Eu1 Ge2 Ir2 (space group I4/mmm)
functional: r²SCAN
interband ε2 (3 eV): 13
interband ε2 (5 eV): 8.8

Zr4Rh2N (space group Fd-3m)
functional: r²SCAN
plasma frequency: 1.95 eV
rms Fermi velocity: 1.55 ×10⁵ m/s
resistivity times mean free path: 22.4 ×10⁻¹⁶ Ω m²

Ba3 In8 Mg3 (space group Immm)
functional: r²SCAN
mean Bader charge (Ba): 1.16 e
mean Bader charge (Mg): 0.97 e
mean Bader charge (In): -0.80 e

Co3 Sc1 Si2 (space group C2/m)
functional: r²SCAN
resistivity times mean free path along worst axis: 48.7 ×10⁻¹⁶ Ω m²
spin polarisation of current: 41 %

silver hexafluorotantalate (space group C2/m)
functional: r2SCAN shifted to the HSE06 gap
onset of direct absorption at 1 per μm: 5.57 eV
calculated onset above band gap: 0.11 eV
onset of direct absorption at 10 per μm: 5.68 eV
direct absorption at 589 nm: 0.00 per μm
efficiency of an ideal solar cell 0.5 μm thick by direct absorption: 0.0 %

Ag1 Au1 N1 Sr4 (space group Cmcm)
functional: r²SCAN
states at the Fermi level per eV per atom of its element (Sr 4d): 0.43
states at the Fermi level per eV per atom of its element (Ag 4d): 0.014
states at the Fermi level per eV per atom of its element (Au 5d): 0.023
states at the Fermi level per eV per atom of its element (N 2p): 0.17

cobalt phosphosulphide (space group Pca21)
functional: r²SCAN
bulk modulus: 159 GPa

Pd2 Sb1 Sn1 (space group Pmma)
functional: r²SCAN
reflectance (450 nm): 55 %
reflectance (550 nm): 68 %
reflectance (633 nm): 69 %
reflectance (650 nm): 68 %